First-principles data

compound; system; functional; remark; result
amorphous In-Ga-Zn-O (In:Ga:Zn = 1:3:6); "O atom (bonded to 1 Ga and 3 Zn; 3.43 Å from the defect) at interstitial H (charge -1; as a hydroxyl; nearest metals Ga at 2.3 Å, Zn at 2.3 Å, Zn at 2.6 Å, Zn at 2.7 Å and Zn at 2.8 Å)"; HSE06 on r2SCAN geometries; "such values missed their lab check; a learned potential made the glass; metals trap two of the electrons, and in HSE06 such forms are almost never as stable as charge +1"; oxygen-17 quadrupolar coupling C_Q 2.61 MHz
anatase TiO2 with 1 In for Ti and 1 P for Ti in 16 formula units; lowest arrangement found, stress-free, space group Pm, the ideal anatase cell's axes a ≤ b; LDA; "not checked against measurements; includes local shifts around the defects"; "mean Ti polar displacement along the a axis 0.000 angstrom; average polar displacement of Ti along b 0.007 angstrom; average c-axis polar displacement of titanium atoms 0.010 angstrom"
V_N defect in the interface region of Al₂O₃ on Al₀.₂₅Ga₀.₇₅N(0001); 4.0 Å into the Al0.25Ga0.75N from interface 1, the Ga face, (0001), of Al0.25Ga0.75N against Al2O3, total charge +1, reaction: the N vacancy + H2 → 2 H on its cations; r²SCAN; "one path at one site in one model; the H2 is bound to the site; the start was held apart, and is no minimum; a doubtful saddle; no saddle lies above both ends; only H's modes are counted; not checked against measurements"; "zero-point energy correction to the forward activation energy, with hydrogen 0.000 eV; ΔZPE of the forward barrier for D 0.000 eV; zero-point shift of the backward barrier, protium 0.035 eV; ΔE_ZPE,rev (D) 0.025 eV; zero-point energy contribution to ΔE of reaction, with hydrogen -0.035 eV; ZPE(final state) − ZPE(initial state), D isotope -0.025 eV"
zinc-blende ZnS; Pb substituting for Zn, charge 0, atom: Zn with 4 S at 2.33 to 2.34 Å, 5.4 Å from the defect; r²SCAN; -; "ground-state Bader charge of Zn 0.94 e; Bader charge difference Δq of Zn (defective minus pristine crystal) 0.00 e"
added helium atom in amorphous Ta₂N; mean over cells; r²SCAN; "not checked against measurements; a cell of the glass isn't fully settled; the settled glass's own saddles weren't calculated, which makes the barrier unsure; a most stable site has a host atom moved to another place, and a lower one may have been missed; one hop may have a higher saddle; a learned potential made the glass"; quantum zero-point correction to the diffusion activation energy 0.01 eV
gas-phase dissociative electron attachment e⁻ + TeMe(OSiMe3) → TeMe⁻ + OSiMe3; -; r2SCAN-D4//ωB97X-D3(BJ); not checked against measurements; thermochemical threshold at 0 K 0.97 eV
one Br atom + pristine 1L-MoS₂ (1H phase, no substrate); -; transition-state theory on RPBE-D3(0) on r2SCAN+rVV10 geometries; "not checked against measurements; bonds of the sheet break open; new bonds form within the sheet; the top may be in a higher spin state; the atom probably desorbs more easily than it passes; rough, by a factor of ten or more; no tunnelling"; "log10 k (k in s⁻¹) for crossing the sheet's penetration barrier at 25 °C, starting from the landing site -139.0; log10 k (k in s⁻¹) for crossing the sheet's penetration barrier at 400 °C, starting from the landing site -55.3"
Pca2_1 Hf₀.₅Zr₀.₅O₂ (001) slab in vacuum (6 cation layers); polar axis c, Hf and Zr in alternate planes, at -3% biaxial strain, with 1 × (OH⁻ added on the positive face and H⁺ added on the negative face) per 25 Å² cell; LDA on r2SCAN+rVV10 geometries; "not checked against measurements; rough, as the bare film leaves this phase"; adsorption energy ΔE_ads of H₂O on the bare slab, normalized per pair of surface charges added (negative if stabilizing) -1.098 eV